{"formula": "nickel monoaluminide (NiAl)", "sg": "Pm3̄m, No. 221", "case": "Mo randomly substituted for Ni, Ni-site fraction 24%, overall site fraction 11.8/100, no phonons, direction-averaged", "xc": "r²SCAN + Kubo-Greenwood on PBEsol geometries", "residual electrical resistivity [μΩ-cm]": 122, "concentration-normalised residual resistivity of the defects [μΩ cm per % of sites]": 10}
{"formula": "[Ni(C₆H₅N₃)₂(H₂O)₄]²⁺ dissolved in water", "case": "octahedral, triplet, ligand bound by 2 ring N, protonated at ring N ×2; ligand, in any protonation state: benzotriazole", "xc": "ωB97M-V/SMD//B3LYP-D4 with 12 explicit outer waters", "Σq_IAO(outer H2O) [e]": 0.41}
{"formula": "2H-MoSe₂ (space group P63/mmc) with Ti replacing 4.17% of the Mo atoms (6.7×10²⁰ cm⁻³)", "case": "neutral dopants periodically arranged in the layered bulk, cell fixed to the undoped r2SCAN+rVV10 one, spin-orbit interaction omitted", "xc": "r²SCAN on r²SCAN+rVV10 geometries", "remark": "the same calculation in HSE06 missed its lab check", "calculated band gap change of the undoped host at the same hole concentration in a jellium background [eV]": 0.014}
{"formula": "perovskite BaZrO3 with 1 Al for Zr and 1 F for O in 8 formula units", "case": "lowest arrangement found, stress-free, space group P4, pseudocubic axes a ≤ b ≤ c", "xc": "PBEsol on r²SCAN+rVV10 geometries", "remark": "not checked against measurements; its symmetry isn't settled", "site-averaged aa component of the F Born effective charge tensor [e]": -1.41, "mean fluorine dynamical effective charge along the b axis [e]": -1.41, "average Born effective charge of F along the c axis [e]": -2.13}
{"formula": "bare r-TiO₂(110) (rutile phase)", "case": "surface O atom (bonded to 2 Ti, and to Mo of the adsorbate; 0.1 Å above the adsorbate-free surface's top heavy atom) beside reacted MoO2Cl2 (split into ClMoO2 (on O and Ti) and Cl (on Ti)), surface coverage 0.87 nm⁻²", "xc": "HSE06 ΔSCF on r²SCAN+rVV10 geometries", "remark": "its lab check passed, but had no case like this; other products may be lower", "O 1s binding energy (referenced to the vacuum level of the adsorbate-free surface, calibrated to one measured line) [eV]": 537.10, "XPS chemical shift of O 1s from the substrate component [eV]": 0.96}
{"formula": "reaction PtCl2(CO)2* → PtCl2(CO)* + CO* on Si-terminated PtSi(011) (axes b < a < c) precovered with 3.8 N(CH3)2 per nm²", "case": "lateral cell area: 1.58 nm²", "xc": "harmonic transition-state theory on rev-vdW-DF2", "remark": "this method missed its lab check on clean surfaces' barriers; an adsorbed state may be short-lived; it may split as it lands; DFT didn't follow the whole path; may be too fast, as any rise to the separated fragments isn't counted", "log10 of the rate constant of the forward reaction in s⁻¹ at 200 °C": 9.3, "log10 of the rate constant of the forward reaction in s⁻¹ at 300 °C": 10.1, "log10 of the rate constant of the forward reaction in s⁻¹ at 400 °C": 10.7}
{"formula": "Y adatom on Au(111)", "xc": "transition-state theory on RPBE with r²SCAN+rVV10's prefactor", "remark": "the same calculation in r2SCAN+rVV10 missed its lab check on barriers; only a scale, as the barrier is under 3 kT", "per-path rate constant for hopping in the lowest-barrier direction at 25 °C [s⁻¹]": 2.9e+11, "per-path rate constant for hopping in the lowest-barrier direction at 100 °C [s⁻¹]": 4.6e+11, "per-path rate constant for hopping in the lowest-barrier direction at 250 °C [s⁻¹]": 7.6e+11, "per-path rate constant for hopping in the lowest-barrier direction at 400 °C [s⁻¹]": 1e+12}
{"formula": "non-crystalline Ga₂O₃", "case": "reaction Ga-O + HF → Ga-F + H-O of one molecule with one Ga-O bond, prior to adsorption, one representative bond of length 2.01 Å between the Ga to be attacked (bound to 6 O) and the leaving O (bound to 3 Ga, at 107° and 131° to the bond)", "xc": "r²SCAN+rVV10", "remark": "a learned potential made the glass", "Bader atomic charge Q of the attacked gallium centre [e]": 2.02, "QTAIM charge of the leaving O atom [e]": -1.30}
{"formula": "luzonite-type Ga₀.₇₅Al₀.₂₅As", "case": "interstitial W atom, ordered alloy, under the most favorable growth conditions for the defect, Δμ_W = 0 eV relative to the elemental phase", "xc": "r²SCAN with HSE06 band edges", "remark": "a lower state may be missing; not checked against measurements", "defect formation energy at the valence band maximum (q = +2) [eV]": 3.54, "defect formation energy at the valence band maximum (q = +1) [eV]": 3.96, "defect formation energy at the valence band maximum (q = 0) [eV]": 4.84, "formation energy with the Fermi level at midgap [eV]": 4.79}
{"formula": "N₂H₄ on a GaN(0001) slab with NH₂ on three out of four top Ga atoms and NH₃ on the others", "case": "molecularly adsorbed at 0.95 per nm²", "xc": "rev-vdW-DF2//r²SCAN+rVV10", "remark": "not checked against measurements; the slab has an unscreened polarization field", "adsorbate binding energy E_b (more negative = stronger binding) [eV]": -0.35}
{"formula": "parallel bilayer of GaS in AbbA AbbA stacking", "case": "strain: -2% biaxial, stacking order: bottom → top, anions: uppercase", "xc": "optB86b-vdW", "remark": "not checked against measurements", "relative energy with respect to AbbA BccB stacking [meV per unit cell]": 59.38, "interlayer separation measured between the facing planes of atoms [Å]": 3.719}
{"formula": "substitutional Ga on the As site near the interface of Al₂O₃ on In₀.₅Ga₀.₅As(110)", "case": "9.1 Å deep in In₀.₅Ga₀.₅As, measured from interface 2 (lower (110) face of In₀.₅Ga₀.₅As against Al₂O₃), 2 Ga + 2 In neighbours", "xc": "HSE", "remark": "one site in one model; one charge is only metastable; this method missed its lab check", "defect level (+1/0) above E_V of a-Al₂O₃ [eV]": 3.29, "energy from the +1/0 transition level up to the amorphous Al₂O₃ CBM [eV]": 2.15}